Simulation summary

Within r2SCAN, TaMo3Ru10Co2 (I4/mmm, tetragonal) (at 2.5 GPa) is found to have a density of states within about 0.4 eV of the Fermi level of 0.947 states/eV per atom.
Within PBEsol, NbVMo4 (P21/m, monoclinic) (-1.2% isotropic strain within the (001) plane) is found to have a density of states within about 0.4 eV of the Fermi level of 0.546 states/eV per atom, an energy relative to the unstrained cell of 5.585 meV/atom and a mean in-plane stress, positive in tension of -4.912 GPa.
Within r2SCAN-L, TaNb2WS8 (Imm2) (on the lattice of TaNb2WSe8) is found to have a density of states within about 0.4 eV of the Fermi level of 0.587 states/eV per atom.
Hf3Zr2TiAu6 (Cmm2) was studied in HSE06, where its density of states within about 0.4 eV of the Fermi level equals 0.400 states/eV per atom.
Within optB86b-vdW, CrPt5 (Pm, monoclinic) (uniaxial [010] strain of +2.4%) is found to have a density of states within about 0.4 eV of the Fermi level of 1.236 states/eV per atom and a largest spin moment on one atom of 2.586 μB.
CaLa3Pt2Si2 (P1) was studied in BEEF-vdW, where its density of states within about 0.4 eV of the Fermi level equals 0.785 states/eV per atom.
CaCu2O3 (Pmmn, orthorhombic) (uniaxial [100] strain of -3%) was studied in HISS, where its density of states within about 0.4 eV of the Fermi level equals 0.194 states/eV per atom, its energy relative to the unstrained cell equals 6.140 meV/atom and its uniaxial stress, positive in tension equals -4.815 GPa.
Ti6MoAl5 (Cmmm, orthorhombic) was studied in r2SCAN, where its density of states within about 0.4 eV of the Fermi level equals 0.815 states/eV per atom.